First-principles data

InTe, two-dimensional crystal, parallel bilayer, Te-on-Te stacking by r2SCAN => electron affinity 3.8 eV
Y2Al2SiGe (C2/m), superlattice period 2 + 2 by LDA => volume 19 Å³ per atom
HfTiCN (P3m1), 1 + 1 superlattice by PW91 => density of states within about 0.4 eV of the Fermi level 0.362 states/eV per atom
YbRbSSe (R3m) by MACE-MPA-0 (machine-learned potential) => bulk modulus 24 GPa
Sc2TaNbRu2Fe2 (P4mm), 1 + 1 superlattice by SevenNet-l3i5 (machine-learned potential) => bulk modulus 142 GPa
SiTe2, two-dimensional crystal, two monolayers stacked with a 180° twist, tellurium above tellurium by PBEsol => computed band gap 0.0 eV
Ta2W2GeSi7 (Imm2), superlattice period 1 + 1 by PBEsol => volume 14 Å³ per atom
Ni4Co (I4/m) by revTPSS => density of states within about 0.4 eV of the Fermi level 1.228 states/eV per atom, spin polarisation near the Fermi level -69.47 %, largest spin moment on one atom 1.745 μB
ordered Ga0.5Al0.5P (P-4m2) by PBE => volume 21 Å³ per atom
IrO2, two-dimensional crystal, two monolayers stacked with a 180° twist, oxygen above oxygen by LDA => density of states within about 0.2 eV of the Fermi level 0.746 states/eV per atom, binding energy of the two layers 0.290 J/m²
Pb2CSn (P-4m2) by PBEsol => volume 26 Å³ per atom
MnFe3Pt2Co2 (Amm2) by SevenNet-0 (machine-learned potential) (remark: doubtful: it relaxed to a cell whose proportions differ from the given one's by over 8%) => highest zone-centre vibration of the computed cell 235.0 cm⁻¹